First-principles data

We ran ωB97M-V//r2SCAN+rVV10 on SiH3(NiPr2) on am-SiO2 with a surface Si-CH3 concentration of 4.1×10¹⁴ cm⁻² (adsorbed as the whole molecule, 0.69 per square nanometre) (remark: not checked against measurements; one small patch, and a learned potential made the glass) and found that its E_ads (negative for stable adsorption) is -0.66 eV.

We ran r2SCAN+rVV10 on AcOH/Pd(111) (clean surface) (adsorbed as the whole molecule, 0.95 per square nanometre) (remark: this method missed its lab check) and found that its E_ads (negative for stable adsorption) is -0.88 eV.

When Ta replacing In (Ta_In) in zinc-blende indium monoarsenide (q = +2, defect density 1×10²⁰ cm⁻³, without phonon-carrier scattering) is calculated with r2SCAN + T-matrix and Boltzmann transport (remark: this method missed its lab check on dopants that give free carriers; the defect's scattering is probably a little low; the change in the bonds probably reaches beyond the atoms calculated; the host's gap nearly or wholly closes in this functional), the κ_L at 200 K is 18.8 W/m-K, the κ_L at 400 K is 10.7 W/m-K and the κ_L at 600 K is 7.37 W/m-K.

When Mo(acac)2 → Mo(acac) + acac (all species adsorbed on Mo(321)) (acac: acetylacetonate) is calculated with rev-vdW-DF2 (remark: this method missed its lab check; an earlier saddle may be higher), the barrier height from the adsorbed reactant to the transition state is 0.38 eV.

We ran r2SCAN+rVV10 on the initially bare monoclinic ZrO2 (-111) surface at a HF coverage of 5.3 nm⁻² (1.33 nm² supercell) (remark: a rebuilt layer, which a real surface needn't reach) and found that its pre-modification mean Bader charge of surface Zr that becomes bonded to 1 added F is 2.65 e, its mean net atomic charge (Bader) after modification, surface Zr with 1 added F neighbors is 2.70 e, its average backbond length to O before the modification for surface Zr bound to 1 of the added F (intact backbonds only) is 2.165 angstrom and its mean Zr–O back-bond length after modification, intact back bonds of surface Zr bonded to 1 added F is 2.150 angstrom.

When the gas-phase dissociation Ti(NMe2)2⁺ → Ti(NMe2)⁺ + NMe2 is calculated with ωB97M-V//ωB97X-D3(BJ) (remark: not checked against measurements), the E_diss at 0 K is 3.56 eV.

We ran LAK on r2SCAN geometries on an In atom (neighbours O at 1.98, 2.26, 2.35, 2.39 and 2.51 Å; H at 1.79 Å; nearest metal Ga at 3.10 Å; 1.79 Å from the defect) at an O vacancy holding two H (charge +2; as one H on metal and a hydroxyl; the missing O was bonded to 3 In and 1 Zn; nearest metals In at 2.0 Å, In at 2.3 Å, In at 2.4 Å, Zn at 2.4 Å and Zn at 3.0 Å) in a-InGaZnO4 (remark: such values missed their lab check, which had only other elements; a learned potential made the glass) and found that its ¹¹⁵In quadrupolar coupling constant C_Q is -523 MHz and its asymmetry parameter η of the electric field gradient tensor is 0.28.

When interstitial Ir (Ir_i) in wurtzite gallium mononitride (net magnetization 1 μB (q = +2), 0 μB (q = +1)) is calculated with r2SCAN + one-dimensional multiphonon theory with HSE06 coupling (remark: one charge is never the lowest (negative U); other routes probably dominate; depends on where the coupling is taken; such values missed their lab check badly, and real capture can be far faster), the hole capture cross-section σ_p at 300 K via direct multiphonon emission, defect charge q = +1 before capture is 4.4e-19 cm².